Simulation summary

| formula | symmetry | experiment | theory | result |
|---|---|---|---|---|
| monoclinic Ag2 Cd1 S2 Se2 Si1 | C2 | - | DFT (r2SCAN) | density ρ 5.03 g/cm3; energy relative to competing phases 33 meV atom⁻¹; cohesive energy per atom 3.30 eV atom⁻¹ |
| Fe8Al2Si | R-3m | - | DFT (r2SCAN) | density ρ 6.78 g/cm3; energy relative to competing phases 14 meV atom⁻¹; cohesive energy per atom 4.67 eV atom⁻¹; density of states at the Fermi energy 0.63 per eV per atom |
| monoclinic Ni1 Ru1 Se4 | P21/c | - | DFT (PBEsol) | density ρ 7.72 g/cm3; energy relative to competing phases 44 meV atom⁻¹; density of states at the Fermi energy 0.60 per eV per atom |
| tetragonal Ni1 Zn1 Zr4 | P4/mcc | - | DFT (r2SCAN) | density ρ 7.06 g/cm3; energy relative to competing phases 22 meV atom⁻¹; cohesive energy per atom 5.05 eV atom⁻¹; density of states at the Fermi energy 1.09 per eV per atom |
| orthorhombic Cu5 Pt7 | Pmm2 | - | DFT (r2SCAN) | density ρ 16.83 g/cm3; energy relative to competing phases 37 meV atom⁻¹; cohesive energy per atom 5.07 eV atom⁻¹; density of states at the Fermi energy 0.72 per eV per atom |
| monoclinic Sc5 Se5 Si1 | C2/m | - | DFT (r2SCAN) | density ρ 4.44 g/cm3; energy relative to competing phases 1 meV atom⁻¹; cohesive energy per atom 5.16 eV atom⁻¹; density of states at the Fermi energy 0.23 per eV per atom |
| hexagonal N3 Sn1 Y4 | P63/mmc | - | DFT (r2SCAN) | density ρ 6.07 g/cm3; energy relative to competing phases 36 meV atom⁻¹; cohesive energy per atom 5.91 eV atom⁻¹; density of states at the Fermi energy 0.16 per eV per atom |
| orthorhombic Ge1 Ni1 Sb1 | Pbca | - | r2SCAN+rVV10 | density ρ 7.94 g/cm3; energy relative to competing phases 36 meV atom⁻¹; cohesive energy per atom 4.08 eV atom⁻¹; density of states at the Fermi energy 0.18 per eV per atom |
| K2NiF4-type Ba2RuO4 | I4/mmm | - | DFT (r2SCAN) | density ρ 6.81 g/cm3; energy relative to competing phases -9 meV atom⁻¹; cohesive energy per atom 5.39 eV atom⁻¹; density of states at the Fermi energy 0.28 per eV per atom |
| orthorhombic Ag1 Ga1 Mg2 S4 | Pmn21 | - | DFT (r2SCAN) | density ρ 3.32 g/cm3; energy relative to competing phases 11 meV atom⁻¹; cohesive energy per atom 3.76 eV atom⁻¹ |
| MgNi2-type ZrFe2 | - | ZrFe2 (C15 Laves, Fd-3m): density 7614 kg/m³ (polycrystal, X-ray density) | DFT (r2SCAN) | density ρ 7.50 g/cm3; energy relative to competing phases -79 meV atom⁻¹; cohesive energy per atom 5.20 eV atom⁻¹; density of states at the Fermi energy 0.61 per eV per atom |
| RbSn2Sb2 | R-3m | - | r2SCAN+rVV10 | density ρ 5.46 g/cm3; energy relative to competing phases 34 meV atom⁻¹; cohesive energy per atom 2.93 eV atom⁻¹; density of states at the Fermi energy 0.44 per eV per atom |
| orthorhombic Pd4 Te1 | Fdd2 | Pd4 Te1 (primitive cubic): density 11.4 g/cm³ (pycnometry) | DFT (r2SCAN) | density ρ 11.09 g/cm3; energy relative to competing phases 49 meV atom⁻¹; cohesive energy per atom 3.92 eV atom⁻¹; density of states at the Fermi energy 0.65 per eV per atom |
| orthorhombic Sc2 Se1 Si1 | Cmcm | - | DFT (r2SCAN) | density ρ 4.26 g/cm3; energy relative to competing phases 4 meV atom⁻¹; cohesive energy per atom 5.18 eV atom⁻¹; density of states at the Fermi energy 0.45 per eV per atom |
| orthorhombic Cu2 Hg1 S4 Si1 | Pmn21 | density 5.218 g/cm³ (wurtz-stannite, 300 K, X-ray) | r2SCAN+rVV10 | density ρ 5.30 g/cm3; energy relative to competing phases -5 meV atom⁻¹; cohesive energy per atom 3.76 eV atom⁻¹ |
| monoclinic Be1 Cl4 Tl2 | P21/m | - | r2SCAN+rVV10 | density ρ 5.11 g/cm3; energy relative to competing phases -9 meV atom⁻¹; cohesive energy per atom 3.43 eV atom⁻¹ |
| orthorhombic B4 Co1 Dy1 | Pbam | - | DFT (r2SCAN) | density ρ 7.73 g/cm3; energy relative to competing phases -25 meV atom⁻¹; density of states at the Fermi energy 0.07 per eV per atom |
| triclinic ordered Hf0.75Zr0.25O2 | P1 | - | DFT (r2SCAN) | density ρ 9.33 g/cm3; energy relative to competing phases 20 meV atom⁻¹; cohesive energy per atom 7.73 eV atom⁻¹ |
| triclinic Ge2 Te3 | P-1 | - | DFT (r2SCAN) | density ρ 4.70 g/cm3; energy relative to competing phases 14 meV atom⁻¹; cohesive energy per atom 2.96 eV atom⁻¹ |
| monoclinic Cd1 Mg1 Rh1 | P21/c | - | DFT (r2SCAN) | density ρ 7.89 g/cm3; energy relative to competing phases 107 meV atom⁻¹; cohesive energy per atom 2.99 eV atom⁻¹; density of states at the Fermi energy 0.46 per eV per atom |
| α-MnMoO4-type chromium orthovanadate | C2/m | - | DFT (r2SCAN) | density ρ 3.95 g/cm3; energy relative to competing phases 10 meV atom⁻¹; cohesive energy per atom 5.74 eV atom⁻¹ |
| orthorhombic In2 S1 Te2 | Imm2 | - | DFT (r2SCAN) | density ρ 5.04 g/cm3; energy relative to competing phases 38 meV atom⁻¹; cohesive energy per atom 2.98 eV atom⁻¹ |
| Mg5SeS4 | I4/mmm | - | DFT (r2SCAN) | density ρ 3.00 g/cm3; energy relative to competing phases 13 meV atom⁻¹; cohesive energy per atom 3.91 eV atom⁻¹ |
| orthorhombic Rh2 Se3 | Pbcn | - | DFT (r2SCAN) | density ρ 8.02 g/cm3; energy relative to competing phases -11 meV atom⁻¹; cohesive energy per atom 4.20 eV atom⁻¹; density of states at the Fermi energy 0.06 per eV per atom |
| Gd2Co7-type Pr2Ni7 | - | - | DFT (r2SCAN) | density ρ 8.78 g/cm3; energy relative to competing phases -1 meV atom⁻¹; density of states at the Fermi energy 0.75 per eV per atom |
| Heusler Pd2MnGe | Fm-3m | - | DFT (r2SCAN) | density ρ 9.53 g/cm3; energy relative to competing phases 63 meV atom⁻¹; cohesive energy per atom 4.25 eV atom⁻¹; density of states at the Fermi energy 0.41 per eV per atom |
| orthorhombic Ge1 Li2 Te4 Tl2 | Ibam | - | r2SCAN+rVV10 | density ρ 6.01 g/cm3; energy relative to competing phases 33 meV atom⁻¹; cohesive energy per atom 2.96 eV atom⁻¹ |
| monoclinic Ag1 O2 Pt1 | P2/m | - | DFT (r2SCAN) | density ρ 10.31 g/cm3; energy relative to competing phases 40 meV atom⁻¹; cohesive energy per atom 3.98 eV atom⁻¹ |
| monoclinic As4 Fe3 Ni1 | Pm | - | DFT (r2SCAN) | density ρ 7.77 g/cm3; energy relative to competing phases 32 meV atom⁻¹; cohesive energy per atom 3.90 eV atom⁻¹; density of states at the Fermi energy 0.23 per eV per atom |
| monoclinic S6 Sb1 Te2 | C2/m | - | vdW-DF-cx | density ρ 4.40 g/cm3; energy relative to competing phases 61 meV atom⁻¹; density of states at the Fermi energy 0.37 per eV per atom |
| orthorhombic ordered Ba0.5Ca0.5F2 | Cmc21 | - | r2SCAN+rVV10 | density ρ 4.07 g/cm3; energy relative to competing phases 76 meV atom⁻¹; cohesive energy per atom 5.49 eV atom⁻¹ |
| stannite-type CuZn2InSe4 | - | - | r2SCAN+rVV10 | density ρ 5.56 g/cm3; energy relative to competing phases 5 meV atom⁻¹; cohesive energy per atom 3.28 eV atom⁻¹ |